Computed values

HSE06 hybrid DFT run on NbS2I2 (P-1) finished: calculated minimum direct energy gap = 2.26 eV, calculated SOC-corrected band gap = 2.16 eV, calculated minimum direct band gap with spin-orbit coupling = 2.22 eV
HSE06 hybrid DFT run on MnSiO3 garnet finished: calculated minimum direct energy gap = 4.18 eV
HSE06 hybrid DFT run on MnGa2MoO6 (C2/c) finished: calculated minimum direct energy gap = 1.96 eV
GW (G₀W₀@r2SCAN) run on Ag3NSeO3 (R3c) finished: calculated minimum direct energy gap = 2.25 eV, quasiparticle residue at the top of the valence band = 0.76, QP renormalization factor Z_CBM = 0.79, calculated SOC-corrected band gap = 2.08 eV, calculated minimum direct band gap with spin-orbit coupling = 2.17 eV
HSE06 hybrid DFT run on calcium copper oxide (CaCuO2) (P4/mmm) finished: calculated minimum direct energy gap = 3.07 eV
HSE06 hybrid DFT run on MgSb2Te4 (C2/m) finished: calculated minimum direct energy gap = 1.04 eV, calculated SOC-corrected band gap = 0.70 eV, calculated minimum direct band gap with spin-orbit coupling = 0.80 eV
HSE06 hybrid DFT run on cesium iron chloride (Cs2FeCl4) (I4/mmm) finished: calculated minimum direct energy gap = 4.08 eV
HSE06 hybrid DFT run on AgIn5Se4S4 (P-42m) finished: calculated minimum direct energy gap = 1.37 eV, calculated SOC-corrected band gap = 1.20 eV